Computed values

Q: What does ωB97M-V with measured sublimation enthalpies give for the reaction Rh(C2H4)2(acac)(g) + 3/4 CH3OH(g) → Rh(s) + 2 C2H4(g) + 3/2 C2H2(g) + 11/4 CO(g) + 7/2 H2(g) (acac: acetylacetonate) (remark: this method missed its lab check)?
A: The reaction enthalpy ΔH at T = 298 K is 5.67 eV.

Q: What does DD-RSH-CAM give for interstitial P in In3AlAs4 in P-43m (an ordered alloy)?
A: The nearest-neighbor P-As distance (charge state +3) is 2.48 Å, the nearest-neighbor P-As distance (charge state +1) is 2.33 Å, the nearest-neighbor P-As distance (charge state 0) is 2.28 Å and the nearest-neighbor P-Al distance (charge state -1) is 2.26 Å.